Computed values

[r²SCAN-L] monoclinic Ge₅Se₆ in C2/m, no. 12: formation energy = -0.15 eV/atom
[LDA] Ag2Zn3Ga2 in C2/m (remark: doubtful: it includes the strain energy of another functional's geometry): formation energy = 0.02 eV/atom
[HSE06] monoclinic MoSn₄S₁₀ in C2/m, no. 12 (remark: doubtful: it includes the strain energy of another functional's geometry): formation energy = -0.42 eV/atom
[optB88-vdW] tetragonal CaPd₁₂Sn₃ in P4/mmm, no. 123 (remark: doubtful: it includes the strain energy of another functional's geometry): formation energy = -0.47 eV/atom
[HSE06] orthorhombic Ga₂BAs₂Sb in Imm2, no. 44: formation energy = -0.17 eV/atom
[PET-OMat-S (machine-learned potential)] cubic TaVRuAl in F4̄3m, no. 216: formation energy = -0.39 eV/atom
[r²SCAN+rVV10] hexagonal La₃Pt₂NiSn₃ in P6̄2m, no. 189: formation energy = -1.03 eV/atom
[LDA] tetragonal PtAu₅Ag₄ in P4/mmm, no. 123 (remark: doubtful: it includes the strain energy of another functional's geometry): formation energy = -0.01 eV/atom
[PBEsol] hexagonal Ti₄SiC₂S in P6̄m2, no. 187: formation energy = -1.14 eV/atom
[vdW-DF3-opt1] InAlTe3 in R3m: formation energy = -0.30 eV/atom
[PBEsol] orthorhombic UTcC₂ in Pnma, no. 62: formation energy = -0.23 eV/atom
[HSE06] Cs6AgAuO2 in P-6m2: formation energy = -0.65 eV/atom
[PBEsol] orthorhombic Hf₃Cu₄Si₄ in Immm, no. 71: formation energy = -0.58 eV/atom
[PBEsol] Au7CuAl2 in I4/mmm: formation energy = -0.18 eV/atom
[HSE06] triclinic Ca₄PdPt₃In₂ in P1, no. 1: formation energy = -0.94 eV/atom
[AM05] tetragonal MgHfBi in I4/mmm, no. 139 (remark: doubtful: it includes the strain energy of another functional's geometry): formation energy = -0.24 eV/atom
[SevenNet-0+D3(BJ) (machine-learned potential)] monoclinic CdPbHg₆Se₈ in Pm, no. 6: formation energy = -0.24 eV/atom
[PET-OMAD-S (machine-learned potential)] TaNb2Ge6 in C222: formation energy = -0.41 eV/atom
[r2SCAN] wolframite-type FeMoO4 in P2/c: formation energy = -1.92 eV/atom [observed: FeMoO4 (phase not stated): formation enthalpy = -1074 kJ/mol]
[TPSS] monoclinic RhAsP in P2₁/c, no. 14 (remark: doubtful: it includes the strain energy of another functional's geometry): formation energy = -0.54 eV/atom
[LDA] tetragonal Y₂CuGa in P4/mmm, no. 123 (remark: doubtful: it includes the strain energy of another functional's geometry): formation energy = -0.41 eV/atom
[PET-OMat-S (machine-learned potential)] cubic TaAlCo₄ in F4̄3m, no. 216: formation energy = -0.26 eV/atom
[LDA] orthorhombic Ba₂CuZn in Amm2, no. 38 (remark: doubtful: it includes the strain energy of another functional's geometry): formation energy = 0.05 eV/atom
[HSE06] tetragonal Nb₂Ru₃Al in P4/mmm, no. 123 (remark: doubtful: it includes the strain energy of another functional's geometry): formation energy = -0.65 eV/atom
[PBEsol] tetragonal YNiCuSi₂ in I4̄m2, no. 119: formation energy = -0.79 eV/atom
[PBEsol] tetragonal PtIn₂ in I4/mcm, no. 140: formation energy = -0.41 eV/atom
[HSE06] monoclinic Co₃Pd₃HfGe₄ in Pm, no. 6: formation energy = -0.28 eV/atom
[vdW-DF3-opt2] YRu4P12 in Im-3 (remark: doubtful: it includes the strain energy of another functional's geometry): formation energy = -0.67 eV/atom
[PET-OMat-S (machine-learned potential)] orthorhombic V₅Mn₆Si in Cmmm, no. 65: formation energy = -0.38 eV/atom
[HSE06] AuCu4MgZn3 in Fmm2: formation energy = -0.13 eV/atom
[PET-OMAD-S (machine-learned potential)] Sc2HfIr3 in P4/mmm: formation energy = -0.98 eV/atom
[HSE06] tetragonal Nb₈Sn in I4/mmm, no. 139 (remark: doubtful: it includes the strain energy of another functional's geometry): formation energy = -0.07 eV/atom